crystal  symmetry  system  method  total magnetic moment per atom [μ_B/atom]
hexagonal Fe3As  P6_3/mmc  (10-10)-oriented surface, 13.0 Å film  DFT-PBEsol  1.62